{"compound": "RbBeInF₆", "space_group": "#11", "method": "HSE06", "computed band gap [eV]": 7.34}
{"compound": "Ba₂Zn₄InSn₃", "space_group": "#115", "method": "r2SCAN", "interband imaginary permittivity ε″ at 0.5 eV": 42, "interband imaginary permittivity ε″ at 0.75 eV": 26, "interband imaginary permittivity ε″ at 1 eV": 17, "interband imaginary permittivity ε″ at 1.25 eV": 14, "interband imaginary permittivity ε″ at 1.5 eV": 17, "interband imaginary permittivity ε″ at 2 eV": 22}